With rev-vdW-DF2//r2SCAN+rVV10, we obtain for a neutral B atom on Si's site in 4H-SiC (11-20) surface with all dangling bonds capped by H (1.07 nm² cell) (remark: r2SCAN+rVV10 missed its lab check; includes a rearrangement of the surface; may include the trapping of the dopant's carrier) a segregation energy from the fifth atomic layer to the second atomic layer (negative if favourable) of 0.04 eV.